Computed values

DFT-r2SCAN predicts that a (10-1)-oriented Ag$_3$F$_8$ surface [P2$_1$/c] (top layer a half layer of Ag, then AgF$_3$) has a filled surface-state position with respect to the VB maximum of 0.26 eV, a lowest empty surface level below the bottom of the conduction band of 0.15 eV and a direction-averaged surface stress (tensile positive) of -0.2 N/m. DD-RSH-CAM predicts that zirconium-site aluminum (Al$_{\mathrm{Zr}}$) in Fr$_2$ZrW$_3$O$_{12}$ [C2] (remark: further charges may be stable) has a (+2/-1) level relative to the valence band maximum of 2.45 eV and a (+2/-1) level's depth below the conduction band minimum of 3.19 eV. DFT-r2SCAN gives the (011) surface of LiSrP3O9 [P-1] (ending in Li over half a plane of O, SrO and O) a lowest empty surface level below the bottom of the conduction band of 0.55 eV and a direction-averaged surface stress (tensile positive) of -0.5 N/m. r2SCAN+U gives a (10-1)-oriented Y$_2$AlCrO$_6$ surface [P2$_1$/c] (top layer 2 O, then O) an outward shift δz of outer O atoms with respect to mid-slab of -0.18 Å. r2SCAN+rVV10 predicts that Cu$_2$TcBr$_6$ [R-3] has a net magnetic moment μ of 0.00 μ_B/atom. DFT-r2SCAN gives a (11-20)-oriented Fe$_3$Rh$_4$Zn surface [R-3m] (top layer Fe$_3$Rh$_4$Zn, then Fe$_3$Rh$_4$Zn) a surface energy σ of 2.20 J/m². DFT-r2SCAN predicts that a random substitutional alloy of Ni$_{0.5}$Co$_{0.5}$Al [Pm-3m] has a volume of 11.7 Å³/atom. r2SCAN+rVV10 with HSE06 band edges predicts that zinc-site lithium (Li$_{\mathrm{Zn}}$) in ZnAl$_2$Te$_4$ [I-4] (in the growth that favours it most) has a formation energy ΔE$_f$ with the Fermi level at the center of the bandgap of -0.10 eV. DFT-r2SCAN predicts that a (110)-oriented Ir$_3$Si surface [I4/mcm] (top layer a half layer of Ir, then Ir) has a workfunction of 4.88 eV. r2SCAN+rVV10 with HSE06 band edges gives interstitial S in AcBi3S6 [P21/m] (in the growth that favours it most) (remark: further charges may be stable) an E$_{form}$ at the VBM (q = +4) of -1.14 eV, an E$_{form}$ at the VBM (q = +3) of -0.88 eV, an E$_{form}$ at the VBM (q = +2) of -0.56 eV, an E$_{form}$ at the VBM (q = +1) of 0.84 eV, an E$_{form}$ at the VBM (q = 0) of 1.22 eV and an E$_{form}$ at the VBM (q = -1) of 3.41 eV. r2SCAN+rVV10 with HSE06 band edges predicts that strontium-site lanthanum (La$_{\mathrm{Sr}}$) in Sr$_2$GaAlSe$_5$ [Cmc2$_1$] (site 4a at 0 0.12 0.38, in the growth that favours it most) has an E$_{form}$ at the VBM (q = +1) of -1.27 eV and an E$_{form}$ at the VBM (q = 0) of 0.96 eV. DFT-r2SCAN gives a (10-11)-oriented Y$_6$AsO$_{12}$ surface [R-3] (top layer O, then As and, on the other side, top layer O, then Y) a mean surface energy γ of 1.17 J/m² and a mean tensile surface stress τ (in-plane average) of -0.5 N/m. DFT-r2SCAN gives a (010)-oriented monoclinic CuNb$_2$O$_6$ surface (top layer a half layer of Cu, then O, O, Nb, O, O, Nb, O, O and Cu) an on-site magnetic moment μ of the outermost Cu atoms of 0.62 μB. DFT-r2SCAN predicts that a (13-3)-oriented Na$_2$SnO$_3$ surface [C2/c] (top layer O, then Na$_2$SnO) has an outward shift δz of outer O atoms with respect to mid-slab of 0.02 Å. DFT-HSE06 predicts that the (001) surface of Ag2MgSiTe4 [I-42m] (ending in half a plane of Ag over 2 Te, from the bulk band edges) has an EA of 3.69 eV. r2SCAN+rVV10 with HSE06 band edges predicts that a phosphorus-on-zinc antisite (P$_{\mathrm{Zn}}$) in Sr$_2$ZnP$_2$ [Cmc2$_1$] (in the growth that favours it most) (remark: further charges may be stable) has an E$_{form}$ at the VBM (q = +3) of 1.10 eV, an E$_{form}$ at the VBM (q = +2) of 1.09 eV, an E$_{form}$ at the VBM (q = +1) of 1.24 eV, an E$_{form}$ at the VBM (q = 0) of 1.82 eV, an E$_{form}$ at the VBM (q = -1) of 2.43 eV and an E$_{form}$ at the VBM (q = -2) of 3.90 eV.